DFT results

With B1WC, we obtain for In₃P₂As (space group I4̄m2, tetragonal) (remark: doubtful: it includes the strain energy of another functional's geometry) an E_rel (reference: P4̄m2 ordering, 44% unlike pairs) of 0.037 meV atom⁻¹.